Calculated properties

Formula  System  Method  Remark  Surface reaction barrier starting from the adsorbed state [eV]  ETS − E(separated reactants) [eV]
surface-hydroxylated (-111)-oriented monoclinic HfO2 carrying 2.3 terminally bound and 2.3 bridged OH per nm²  reaction O-H* + HfCp(NMe2)3 → O-Hf(NMe2)3* + CpH (HfCp(NMe2)3 = (cyclopentadienyl)tris(dimethylamido)hafnium), A = 1.31 nm² per cell  HSE06-D3(BJ)//r²SCAN+rVV10  r2SCAN+rVV10 missed its lab check on barriers; a lower path may exist  1.05  -0.60